First-principles data

LDA on r²SCAN+rVV10 geometries gives a freestanding (100)-oriented ZrO<sub>2</sub> thin film 6 cation layers thick, cut from the ferroelectric orthorhombic Pca2_1 phase (polar c axis, 1×2 surface cell (51 Å²), unpassivated, 2 Gd_Zr + 1 V_O per cell, Gd in the surface cation layer) (remark: not checked against measurements; the doped film is only metastable) an energy to dissolve cubic bixbyite Gd<sub>2</sub>O<sub>3</sub> in the host and precipitate monoclinic ZrO<sub>2</sub> of -0.034 eV per Gd and a doping-induced shift of the dopant-side vacuum level relative to the far-side vacuum level of -0.74 eV.
PBEsol on r²SCAN+rVV10 geometries gives a freestanding (001)-oriented monoclinic HfO<sub>2</sub> (P21/c) thin film with a thickness of 6 cation layers (2×1 cell, bare, doped with 2 Gd for Hf and 1 O vacancy per 53 Å² cell, dopants in the middle layers) (remark: not checked against measurements; the doped film is only metastable) an energy to dissolve cubic bixbyite Gd<sub>2</sub>O<sub>3</sub> in the host and precipitate monoclinic HfO<sub>2</sub> of 0.790 eV per Gd and an absolute change on doping in the vacuum-level difference between the two faces of 0.46 eV.
PBEsol on r²SCAN+rVV10 geometries gives a freestanding (100)-oriented Hf<sub>0.5</sub>Zr<sub>0.5</sub>O<sub>2</sub> thin film 6 cation layers thick, cut from the ferroelectric orthorhombic Pca2_1 phase (polar axis c, Hf and Zr in alternate planes, 1×2 cell, bare, doped with 2 Gd for Hf and 1 O vacancy per 51 Å² cell, dopants in the second cation layer at the face with the lower vacuum level before doping) (remark: not checked against measurements; the doped film is only metastable) an energy to dissolve cubic bixbyite Gd<sub>2</sub>O<sub>3</sub> in the host and precipitate monoclinic HfO<sub>2</sub> of 0.465 eV per Gd and a dopant-induced change in the vacuum energy difference across the slab (surface with higher E<sub>vac</sub> before doping minus the opposite surface) of 0.36 eV.